{"formula": "rock-salt InN", "sg": "Fm-3m", "case": "O substituting for N, 25% O", "xc": "r2SCAN", "density of electronic states g(E) within roughly 0.4 eV on either side of the Fermi level [states/eV per atom]": 0.147}
{"formula": "C14 TaFe2", "xc": "PBE", "density of electronic states g(E) within roughly 0.4 eV on either side of the Fermi level [states/eV per atom]": 1.290, "spin polarization near the Fermi level [%]": -10.15, "maximum atom-resolved spin moment [Bohr magnetons]": 1.353}
{"formula": "Pb8SnSiGe2", "sg": "I4/mmm", "xc": "r2SCAN", "density of electronic states g(E) within roughly 0.4 eV on either side of the Fermi level [states/eV per atom]": 0.385, "E_mix (ref. Pb4SiGe and Pb4SnGe, both P4/mmm) [meV/atom]": 0.256}
{"formula": "InGaNAs", "sg": "P3m1", "xc": "SCAN", "density of electronic states g(E) within roughly 0.4 eV on either side of the Fermi level [states/eV per atom]": 0.261}
{"formula": "Hf4CN3", "sg": "C2/m", "case": "Zr-for-Hf substitution (next to 1 C and 5 N), 12.5% Zr-doped", "xc": "PBEsol", "density of electronic states g(E) within roughly 0.4 eV on either side of the Fermi level [states/eV per atom]": 0.266}
{"formula": "Ga2SbBi", "sg": "R3m", "xc": "r2SCAN", "density of electronic states g(E) within roughly 0.4 eV on either side of the Fermi level [states/eV per atom]": 0.047}
{"formula": "Hf3MoN4", "sg": "Pmn2_1", "case": "Nb-for-Hf substitution (site 1 of 3), 16.7% Nb-doped", "xc": "r2SCAN+D3(BJ)-ATM", "density of electronic states g(E) within roughly 0.4 eV on either side of the Fermi level [states/eV per atom]": 0.339}
{"formula": "Nb3CN2", "sg": "P-6m2", "xc": "WC", "density of electronic states g(E) within roughly 0.4 eV on either side of the Fermi level [states/eV per atom]": 0.388}